First-principles data

Ga4Al2N5Sb (Pm) was studied in PET-MAD-S 1.6 (machine-learned potential), where its minimum optical phonon frequency ω_min at the Γ point (imaginary modes negative) equals 76.90 cm⁻¹.
Within DFT-PBEsol, Zn4TeSe2S (P-42m) is found to have a minimum optical phonon frequency ω_min at the Γ point (imaginary modes negative) of 67.74 cm⁻¹.
Within PET-MAD-S 1.6 (machine-learned potential), In6SbAs2P3 (P31m) ((0001) biaxial strain, ε = -1%) is found to have a minimum optical phonon frequency ω_min at the Γ point (imaginary modes negative) of 48.53 cm⁻¹.
AsPS3 (C2/m) was studied in optB88-vdW, where its minimum optical phonon frequency ω_min at the Γ point (imaginary modes negative) equals -92.65 cm⁻¹.
Within MACE-MPA-0+D3(BJ) (machine-learned potential), mercury zinc sulfide (HgZnS2) (P6_3mc) (under uniaxial strain of +2.4% in the [11-20] direction, other dimensions fixed) is found to have a minimum optical phonon frequency ω_min at the Γ point (imaginary modes negative) of 27.49 cm⁻¹.
InGa3TeSe3 (P3m1) ([1-100], [11-20] shear strain component = +1.2%) was studied in MACE-MPA-0+D3(BJ) (machine-learned potential), where its minimum optical phonon frequency ω_min at the Γ point (imaginary modes negative) equals 20.94 cm⁻¹.
PbGe2Si7 (R3m) was studied in GFN1-xTB (tight binding), where its minimum optical phonon frequency ω_min at the Γ point (imaginary modes negative) equals 29.00 cm⁻¹.
Within DFT-PBE, yttrium scandium indium nitride (YScInN3) (I4mm) ((100) biaxial strain, ε = -2%) is found to have a minimum optical phonon frequency ω_min at the Γ point (imaginary modes negative) of 90.76 cm⁻¹.
Within PET-MAD-S 1.6+D3(BJ) (machine-learned potential), Al4SbAs3 (P-43m) is found to have a minimum optical phonon frequency ω_min at the Γ point (imaginary modes negative) of 84.33 cm⁻¹.
KAlMo2O8 (potassium aluminum molybdate) (P-3m1) (at 6 gigapascals) was studied in DFT-PBEsol, where its minimum optical phonon frequency ω_min at the Γ point (imaginary modes negative) equals -79.25 cm⁻¹, its mean high-frequency relative permittivity equals 3.364, its mean long-wavelength refractive index equals 1.834 and its double refraction (ne − no) equals -0.046.
Within PET-OMAD-S (machine-learned potential), TiSiO4 (P-6m2) is found to have a minimum optical phonon frequency ω_min at the Γ point (imaginary modes negative) of 10.65 cm⁻¹.
Within rev-vdW-DF2, 1T-platinum diselenide is found to have a minimum optical phonon frequency ω_min at the Γ point (imaginary modes negative) of 158.7 cm⁻¹.